First-principles data

Crystal & Space group & Theory & Result \\
\hline
MgCr2SnSe6 & R3 & r2SCAN & ⟨V_Bader⟩(Mg) 6.0 Å3; ⟨V_Bader⟩(Cr) 11.1 Å3; ⟨V_Bader⟩(Sn) 17.2 Å3; ⟨V_Bader⟩(Se) 29.4 Å3 \\
MgCu8In3 & R3m & r2SCAN & real permittivity ε′ at 633 nm -17; ε2 at 633 nm 33 \\
NiPd2S2 & Ibam & r2SCAN & S quadrupolar coupling constant CQ (absolute value) 5.07 MHz; S NQR frequency ν_NQR (highest line) 2.53 MHz \\
Sc2Mg2Ni3 & R-3m & r2SCAN & Drude plasma frequency 4.12 eV; r.m.s. Fermi speed 4.36 ×10⁵ m/s; resistivity–mean free path product (ρλ) 13.7 ×10⁻¹⁶ Ω m²; smallest intraband plasma frequency 3.54 eV; maximum Drude plasma frequency 4.38 eV; ρλ product along the best axis 12.2 ×10⁻¹⁶ Ω m² \\